DFT results

We ran HSE06 on TaIr3 in Pmmn, no. 59 and found that its bulk modulus B is 359 GPa. When FePt5 in P4/mmm, no. 123 is calculated with PBEsol, the bulk modulus B is 266 GPa. We ran PBEsol on NbVInC in P-3m1 and found that its bulk modulus B is 164 GPa. We ran PET-OMAD-S (machine-learned potential) on Nb5In3 in Cmmm (on the lattice of Hf5In3) and found that its bulk modulus B is 85 GPa. We ran PBEsol on TiNi6Si in P4/mmm, no. 123 and found that its bulk modulus B is 228 GPa. When ZrCu4Cd in F-43m, no. 216 is calculated with HSE12, the bulk modulus B is 125 GPa. We ran MACE-MPA-0 (machine-learned potential) on IrCoGe2Si2 in R-3m, no. 166 and found that its bulk modulus B is 161 GPa. When Hf3Cu in P4/mmm is calculated with r2SCAN, the bulk modulus B is 119 GPa. When Zr3Pd5 in P4/mmm, no. 123 is calculated with r2SCAN, the bulk modulus B is 160 GPa. We ran HSE06 on YZn2Al in P63/mmc, no. 194 (on the lattice of YPd2Al) and found that its bulk modulus B is 80 GPa. When YTiPt2 in P4/mmm, no. 123 is calculated with PBEsol, the bulk modulus B is 149 GPa. When IrAuS4 in P2/m, no. 10 is calculated with MACE-MPA-0 (machine-learned potential), the bulk modulus B is 57 GPa. When CrIrTe in Cmcm, no. 63 (at 4 GPa) is calculated with HSE06+D3(BJ), the bulk modulus B is 120 GPa. We ran PBEsol on Li2SnSTe2 in P3m1, no. 156 and found that its bulk modulus B is 31 GPa. We ran PET-OMat-S (machine-learned potential) on Sr2AuP in R3m, no. 160 and found that its bulk modulus B is 27 GPa. When Ni4BSi in P4/mmm, no. 123 is calculated with MACE-MPA-0 (machine-learned potential), the bulk modulus B is 169 GPa. When PbCrF4 in C2/m is calculated with PBEsol, the bulk modulus B is 47 GPa. In experiments on CsPbI3 (orthorhombic Pnma), the bulk modulus is 27.7 GPa (298 K, synchrotron XRD). When CsPbI3 (caesium lead triiodide) in P4/mbm, no. 127 is calculated with PET-MAD-S 1.6 (machine-learned potential), the bulk modulus B is 16 GPa. We ran SevenNet-l3i5 (machine-learned potential) on CsCrAs2S7 in C2, no. 5 (remark: not the ground state) and found that its bulk modulus B is 11 GPa. When MnNi6Cd in P-6m2 is calculated with PET-OMat-S (machine-learned potential), the bulk modulus B is 155 GPa. We ran MACE-MPA-0 (machine-learned potential) on Zn6Te5S in I222, no. 23 and found that its bulk modulus B is 54 GPa. When Mn4CoNi7Al4 in P-43m is calculated with SevenNet-0 (machine-learned potential), the bulk modulus B is 152 GPa. When LiLa2AuO2Te2 in P-4m2, no. 115 is calculated with MACE-MPA-0+D3(BJ) (machine-learned potential), the bulk modulus B is 68 GPa. We ran MACE-MPA-0 (machine-learned potential) on MnFeZn4 in Immm, no. 71 and found that its bulk modulus B is 94 GPa. When Ir2Co3PtAl2 in Pmmm, no. 47 is calculated with PET-OMat-S (machine-learned potential), the bulk modulus B is 191 GPa. We ran PBEsol on Mo3Co3Ru2 in Pmm2 and found that its bulk modulus B is 256 GPa. We ran PBEsol on Li3LuAs2 in P-3m1, no. 164 and found that its bulk modulus B is 59 GPa. We ran PET-MAD-S 1.6 (machine-learned potential) on Ti7AlN2 in Fm-3m, no. 225 and found that its bulk modulus B is 154 GPa. In the lab, La3S4 (I-43d) shows a bulk modulus of 74 GPa. When La3S4 in R-3m, no. 166 is calculated with r2SCAN+rVV10, the bulk modulus B is 36 GPa. We ran PET-OMat-S (machine-learned potential) on Pt6Cu3AlIn2 in C2/m, no. 12 and found that its bulk modulus B is 173 GPa. We ran PET-OMat-S (machine-learned potential) on Nb2MoIr in Fm-3m, no. 225 and found that its bulk modulus B is 229 GPa. When HfNbMn3Ge4 in Fmm2, no. 42 is calculated with MACE-MPA-0 (machine-learned potential), the bulk modulus B is 125 GPa.